Computed values

Ga2FeMn (space group Fm-3m) by PBEsol => calculated band gap 0.00 eV
HfK2Cl2I4 (space group C2/m), -2.4% uniaxial strain along [001] by MVS => calculated smallest direct gap 2.820 eV